## reduced-density amorphous InGaZnO4 (ρ = 5.53 g cm⁻³), O atom (bonded to 2 In and 2 Zn; 3.26 Å from the defect) at an O vacancy (charge 0; the missing O was bonded to 2 In and 2 Ga; nearest metals Ga at 1.7 Å, In at 1.8 Å, In at 2.4 Å, Ga at 2.5 Å and In at 3.3 Å)
HSE06 on r2SCAN geometries results
remark: such values missed their lab check; a learned potential made the glass
¹⁷O C_Q: 2.97 MHz